Simulation summary

equilibrium [AuBr3(H2O)](aq) + Br⁻(aq) ⇌ [AuBr4]⁻(aq) + H2O
functional: r2SCAN-D4/SMD//B3LYP-D4 with no outer waters
remark: the same calculation in ωB97M-V/SMD missed its lab check; the method's mean absolute error on like measurements is 8.8 log units
log10 of the complex formation constant at 25 °C: 15.8

monoclinic Ga2O3, Cu_Ga defect, charge +1, spin 3/2, on the Ga site with 6 O at a mean 2.00 Å, about Cs symmetry, nucleus: O with 3 Ga at 1.89 to 2.04 Å, 3.24 Å from the atom with the most spin
functional: DD-PBE0 on HSE06 geometries
isotropic ¹⁷O HFCC: -21.6 MHz
anisotropic ¹⁷O hyperfine coupling constant b (A∥ = a + 2b): -19.3 MHz
¹⁷O quadrupolar coupling constant C_Q: -1.74 MHz
Voronoi spin population of the atom: 0.344 electrons

bare Cu(111), ordered monolayer of the amine C4H11N (R-NH2 → RNH2*, R = butyl), 3.64 molecules per nm², 1 per cell
functional: optB88-vdW on rev-vdW-DF2 geometries
remark: not checked against measurements
monolayer formation energy per molecule from the uncoated substrate and the vapor (negative values favorable): -1.01 eV

wurtzite Al0.75Sc0.25N with Y on 2.08% of the cation sites, stress-free, one quasi-random Al35Sc12YN48 cell
functional: r2SCAN
remark: the same calculation in r2SCAN+rVV10 missed its lab check
high-frequency relative permittivity ε_∞ perpendicular to c: 4.84
ion-clamped dielectric constant parallel to c: 5.04

baddeleyite-type HfO2, Ir_Hf defect, total magnetization (μB): 1 for q = 0, 0 for q = -1
functional: r2SCAN
remark: such barriers missed their lab check, and real ones can be far lower
E_b,n (classical, CC diagram, q = 0 before capture): 0.86 eV
ΔE_b for e⁻ capture (Marcus), initial charge state 0: 0.94 eV

non-crystalline In-Zn oxide of metal composition In:Zn = 5:1, In atom (bonded to 6 O at 2.13 to 2.20 Å), defect-free quenched configuration #2
functional: HSE06 on r2SCAN geometries
remark: such values missed their lab check, which had only other elements; a learned potential made the glass
¹¹⁵In quadrupolar coupling constant C_Q: -106 MHz

bare W(110) surface, reaction MoCl5 → MoCl4* + Cl* at a full inhibitor layer of 1,3-diisopropylimidazol-2-ylidene (bound by IiPr → C9H15N2* + ½ H2; 1.3 per nm²), less one molecule per cell,, 1.48 nm² periodic slab, gas held at 10 Pa
functional: transition-state theory on r2SCAN+rVV10
remark: not checked against measurements; from a constrained structure, not a true saddle; with estimated vibrations
log k_b (base 10, backward reaction, s⁻¹) at 400 °C: 11.2
log10 of the reaction probability at 400 °C: 0.0

clean (100) surface of TiN, bis(cyclopentadienyl)ruthenium adsorbed on a full inhibitor layer of butylphosphonic acid (bound by BuPO3H2 → PC4H10O3* + ½ H2; 5.6 per nm²), less one molecule per cell,, supercell area of 1.78 nm²
functional: r2SCAN+rVV10
remark: not checked against measurements
molecular adsorption energy (negative if bound): -0.62 eV